Compound & System & Functional & Remark & Result \\
\hline
gaseous RhH(PF3)3⁻ & doublet, anion of: hydridotris(trifluorophosphine)rhodium & ωB97X-D3(BJ) & - & Rh-H distance 1.597 Å; Rh-P distance (center to ligand) 2.163 Å; H-Rh-P angle 89 degrees; P-Rh-P angle 120 degrees \\
OH(ads) on clean Cu(111) & associative (non-dissociative) adsorption at 1.14 nm⁻² & r2SCAN+rVV10 & - & net Bader charge on the adsorbate -0.61 e; work function change on adsorption -0.48 eV; magnitude of the adsorbate's Hirshfeld spin moment 0.00 μB \\
α-Al$_2$O$_3$ & Al self-interstitial (Al$_\text{i}$), charge -2, spin 1/2, about C3 symmetry, nucleus: O with 3 Al at 1.75 to 1.80 Å, 2.96 Å from the atom with the most spin, mean of 3 alike & HSE06 & the state is in doubt; the sign means little, as η is near 1 & quadrupole coupling eQVzz/h of ¹⁷O -3.51 MHz; field-gradient asymmetry η 0.90 \\
Hf$_{0.5}$Zr$_{0.5}$O$_2$:Cr (Pca2₁, 6.25% cation-site substitution, 1.56% of O sites vacant for charge balance) & zero pressure, single Hf$_{15}$Zr$_{15}$Cr$_2$O$_{63}$ SQS realization, uniform (no nucleation or domain walls) switching via Pbcm with through-plane O displacement past the cations & PBEsol & the same calculation in r2SCAN+rVV10 missed its lab check; real films switch at far lower fields & intrinsic coercive field from the path's steepest slope (forward) 21.1 MV/cm; intrinsic coercive field from the path's steepest slope (backward) 17.2 MV/cm \\
Ru(0001) surface with a 1/4 ML p(2×2) oxygen adlayer in hcp hollow sites & surface Ru atom (bonded to 9 Ru, and to S of the adsorbate; 1.2 Å below the adsorbate-free surface's top heavy atom; one of 2 alike) beside the adsorbed product of the step H2S → SH* + H* (H2S dissociates at a bond to H), adsorbed at a surface density of 0.99 × 10¹⁴ per cm² & r2SCAN+rVV10 & the product may have lower forms & shortest bond length Ru-Ru 2.57 Å; longest bond length Ru-Ru 2.74 Å; bond length Ru-S (to the adsorbate) 2.35 Å \\
ZrO$_2$:Ti (Pca2₁, Ti on 6.25% of cation sites) & biaxially strained (-1%) (001) film, single Zr$_{30}$Ti$_2$O$_{64}$ SQS, coherent polarization reversal through the tetragonal structure & HSE06 on r2SCAN+rVV10 geometries & not checked against measurements & switching barrier 38.8 meV per formula unit \\
reactant complex of the gas-phase ligand exchange Pt(acac)2 + Al(CH3)3 → Pt(acac)(CH3) + Al(acac)(CH3)2 & singlet; acac: acetylacetonate & PBE0-D3(BJ)//ωB97X-D3(BJ) & not checked against measurements & enthalpy at 298 K relative to the separated reactants -57.8 kJ/mol \\
In$_2$O$_3$ (amorphous) & In atom (bonded to 5 O; 3.84 Å from the defect) at an O vacancy holding one H (charge +1; as H on metal; the missing O was bonded to 4 In; nearest metals In at 2.0 Å, In at 2.1 Å, In at 2.4 Å, In at 2.4 Å and In at 3.7 Å) & LAK on r2SCAN geometries & such values missed their lab check, which had only other elements; a learned potential made the glass & quadrupole coupling C_Q of ¹¹⁵In 181 MHz \\
TiN(111), with a full layer of O in the places of the next N, and H on one O in three & reaction Ru(tmm)(CO)3 → Ru(tmm)(CO)2* + CO (Ru(tmm)(CO)3 = tricarbonyl(trimethylenemethane)ruthenium), 0.93 nm² cell, gas at 10 Pa & transition-state theory on optB88-vdW//r2SCAN+rVV10 & r2SCAN+rVV10 missed its lab check on sticking probabilities; a structure isn't fully relaxed; an approximate top, which may be no true saddle; with estimated vibrations & log10 of the net rate per site in s⁻¹, ignoring competing reactions (150 °C) -11.6; log10 of the net rate per site in s⁻¹, ignoring competing reactions (250 °C) -9.5; log10 of the net rate per site in s⁻¹, ignoring competing reactions (350 °C) -8.0; log10 of the net rate per site in s⁻¹, ignoring competing reactions (450 °C) -6.9 \\
Si(100)-(2×1) with two H per dimer, one on each dimer atom & bis(cyclopentadienyl)dimethylhafnium adsorbed, 1.18 nm² of surface per supercell & r2SCAN+rVV10 & - & shortest distance from the molecule's Hf to the surface's H 3.29 Å \\
cleavage of iodine from surface-bound SiF$_3$I, with SiF$_3$ and I both staying adsorbed, on CoSi$_2$(111) terminated by silicon & - & optB88-vdW//rev-vdW-DF2 & the same calculation in rev-vdW-DF2 missed its lab check & activation barrier from the adsorbed reactant 0.55 eV; energy of the transition state relative to the gas-phase reactant 0.13 eV \\
the gas-phase dissociative electron attachment e⁻ + SnBrI3 → SnI3 + Br⁻ & - & CCSD(T)//ωB97X-D3(BJ) & not checked against measurements & thermochemical threshold energy at 0 K -0.39 eV \\
bare W(110) versus amorphous Si3N4 with 4.3 NH2 and 4.3 NH per nm² & initial uptake of HfCl4 after the inhibitor thiophene (100 Pa; a layer with a one-molecule gap in each cell wherever it stays), precursor at 10 Pa & transition-state theory on rev-vdW-DF2//r2SCAN+rVV10 (no better than guessing on published processes) & this method missed its lab check on sticking probabilities; first steps on ideal surfaces, not a film's selectivity; one patch of a glass that a learned potential made; the limits are for a further step that takes 1 s or no time; the slab has a lower form; this approach missed its lab check on selectivity; uptake on Si3N4 may be too high; uptake on W(110) may be too high & lower limit of log10 of the uptake rate on W(110) over that on Si3N4 (350 °C) -3.5; upper limit of log10 of the uptake rate on W(110) over that on Si3N4 (350 °C) 0.0 \\
ring-C6 adsorbed on Al/Ni-terminated NiAl(110) & ring-C6: a ring of bare carbon atoms & RPBE//rev-vdW-DF2 & the same calculation in rev-vdW-DF2 missed its lab check & formation energy (against CH4(g) and H2(g)) 14.87 eV \\
a-InGaZnO (In:Ga:Zn = 5:1:6) & In atom (bonded to 4 O; 3.27 Å from the defect) at interstitial H (charge +1; as a hydroxyl; nearest metals Zn at 2.4 Å, Zn at 2.6 Å, In at 2.7 Å, In at 2.9 Å and Zn at 3.0 Å) & r2SCAN & not checked against measurements; a learned potential made the glass; without the cell's charged background, about 0.2 eV higher per unit of positive charge; with the core hole its sign may differ & initial-state In 1s binding-energy shift (relative to its element's mean in the defect-free film) 0.17 eV; initial-state In 1s binding-energy shift (relative to the same atom without the defect) 0.08 eV \\
gas-phase reaction HfCp(NMe2)3 + H2O → HfCp(NMe2)2(OH) + HNMe2 & - & ωB97M(2)//PBE0-D3(BJ) & not checked against measurements; the reactants first form a complex; the barrier from the reactants' complex may be much higher & activation enthalpy at 298 K (one step, from separated reactants) -10.5 kJ/mol \\
the gas-phase oxidative addition Ir(Me-amd)(CO)2 + SiH4 → IrH(Me-amd)(SiH3)(CO)2 & Me-amd: N,N'-dimethylacetamidinate & ωB97X-D3(BJ) & - & Hirshfeld charge on the Ir in the product 0.11 e \\
N-decorated O vacancy near the interface of amorphous HfO$_2$ on amorphous InGa$_3$Zn$_2$O$_8$ & a-HfO$_2$ side of interface 1, d = 5.8 Å & HSE06 & one site in one model & net spin moment (charge state +3) 2 μB; length of the N atom's shortest bond, to O (charge state +3) 1.248 Å; intrinsic atomic orbital (IAO) charge of the N atom (charge state +3) -0.09 e; largest Hirshfeld spin of one atom, on N (charge state +3) 1.17 μB \\
pristine RuAl(110) & surface Al atom (bonded to 6 Ru and 3 Al, and to F of the adsorbate; level with the adsorbate-free surface's top heavy atom) beside reacted CF2 (split into CF (on Ru) and F (on Al)), adsorbed at a surface density of 1.00 × 10¹⁴ per cm² & RPBE ΔSCF on r2SCAN+rVV10 geometries & its lab check passed, but had no case like this; its calibration, in a metal, may not carry over; other products may be lower & core-level Al 2p3/2 binding energy (from the Fermi level, calibrated to one measured line) 72.77 eV \\
bare amorphous InGaZnO4 & etch step CF3I(g) → CF3 (on 1 O) + I (on 2 Zn) (CF3I breaking its C-I bond), 1.16 nm² cell & HSE06-D3(BJ)//r2SCAN+rVV10 & not checked against measurements; one patch of a glass that a learned potential made & adsorption energy before reaction (negative if bound) -1.02 eV; reaction energy (from the separated reactants to the product) -3.16 eV \\
bare Co(0001) surface & butanethiol adsorbed, 0.84 nm² of surface per supercell & r2SCAN+rVV10 & - & change in the cell's dipole moment on adsorption (positive if its positive end points outward) 0.65 e Å; change in work function on adsorption -1.39 eV; zero-point correction to the adsorption energy 0.01 eV; harmonic entropy of adsorption (250 °C, 1 bar) -188 J/(mol K) \\
splitting of SiH$_3$SiH$_2$SiH$_2$* into SiH$_3$SiH$_2$* and SiH$_2$* on the Mo$_5$Si$_3$(110) surface with silicon as the outermost layer & - & optB88-vdW//rev-vdW-DF2 & not checked against measurements; a bond is so stretched that an adsorbate may be little more than its pieces & reaction energy (each species adsorbed separately) -0.71 eV \\
hydroxylated monoclinic ZrO2(-111), with 4.5 bridging OH per nm², carrying the product of O-H* + MoO2Cl2 → O-MoO2Cl* + HCl & reaction MoO2Cl* + H2 → MoHO2* + HCl, 1.33 nm² of surface per supercell & r2SCAN+rVV10 & the precursor's own reaction is doubtful & H-Cl distance at the transition state (a bond that the reaction forms) 1.43 Å; Mo-H distance at the transition state (a bond that the reaction forms) 1.82 Å; H-H distance at the transition state (a bond that the reaction breaks) 1.18 Å; Mo-Cl distance at the transition state (a bond that the reaction breaks) 2.99 Å; lower bound on the transition state's imaginary frequency 168 cm-1; zero-point correction to the transition-state energy (relative to the separated reactants) 0.07 eV \\
(0001)-oriented beta-Si$_3$N$_4$ with surface concentrations of 6.0 NH$_2$/nm2 and 6.0 NH/nm2 & reaction N-H* + SiH3(NMe2) → N-SiH3* + HNMe2 (first ligand exchange), simulation box cross-sectional area: 1.50 nm2 & r2SCAN+rVV10 & not checked against measurements & adsorption energy before reaction (negative if bound) -0.39 eV; reaction energy (from the separated reactants to the separated products) -0.32 eV; reaction energy (from the separated reactants to the adsorbed products, before desorption) -0.61 eV; desorption energy of the gaseous product 0.29 eV \\